Calculated properties

Task: estimate the DFT-LDA result for C12H28NiP2Se4 (P2_1/c) (under 3 GPa) (remark: doubtful).
Answer: hole effective mass (harmonic mean over directions) 8.156 m_0

Task: estimate the TM result for Ga4Al3Sb3As4 (Imm2).
Answer: hole effective mass (harmonic mean over directions) 0.143 m_0

Task: estimate the r2SCAN meta-GGA result for Ca4Zr3O10 (I4/mmm).
Answer: hole effective mass (harmonic mean over directions) 1.426 m_0

Q: What does r2SCAN meta-GGA give for LuScH4F2 (I4/mmm)?
A: The hole effective mass (harmonic mean over directions) is 0.650 m_0.

Task: estimate the r2SCAN meta-GGA result for Hf3TiO8 (Cmmm) (on the lattice of Hf3ZrO8) (remark: doubtful).
Answer: hole effective mass (harmonic mean over directions) 0.695 m_0

Task: estimate the DFT (PBEsol) result for rhombohedral KNbO3 (R3m) (strained +2.25% in shear between [11-20] and [1-100]) (remark: doubtful).
Answer: hole effective mass (harmonic mean over directions) 1.524 m_0

Q: What does DFT-LDA give for Cu2GaAlO4 (P-3m1) (remark: doubtful)?
A: The hole effective mass (harmonic mean over directions) is 1.236 m_0.

Q: What does LMBJ give for Pb2ZnO3 (P-3m1)?
A: The hole effective mass (harmonic mean over directions) is 0.442 m_0.

Q: What does AM05 give for Ba2SnTe3 (C2/c) (biaxially strained by +0.75% in the (001) plane) (remark: doubtful)?
A: The hole effective mass (harmonic mean over directions) is 1.109 m_0.

Q: What does DFT-LDA give for Pb3Cd2S5 (I4/mmm) (+1.5% biaxial (100) strain at constant perpendicular cell length)?
A: The hole effective mass (harmonic mean over directions) is 0.261 m_0.

Q: What does r2SCAN meta-GGA give for MgMn2HfO6 (R3)?
A: The hole effective mass (harmonic mean over directions) is 0.723 m_0 and the highest spin magnetic moment among all atomic sites is 4.266 μB.

Q: What does r2SCAN meta-GGA give for minium (Pb3O4) (+2% biaxial (100) strain at constant perpendicular cell length) (remark: doubtful)?
A: The hole effective mass (harmonic mean over directions) is 1.262 m_0.